- orthorhombic caesium lead bromide (010), 6.8 Å slab: LDA (remark: doubtful: it includes the strain energy of another functional's geometry) surface energy 0.35 J/m²
- rosiaite-type calcium metaantimonate (11-20), 7.9 Å slab: GGA-PBEsol ionization energy 7.17 eV
- CuNiO₄ (110) (Imma), 7.9 Å slab: GGA-PBE work function φ 6.67 eV
- MnSb (manganese monoantimonide) (P6₃/mmc), Ni_Mn, 1/16 substitution: r²SCAN mean density of states in a window of roughly ±0.4 eV centred on E_F 0.446 states/eV per atom, spin polarization around the Fermi energy -0.03 %, total magnetization of the cell 48.27 Bohr magnetons, highest spin moment of any atom 3.463 Bohr magnetons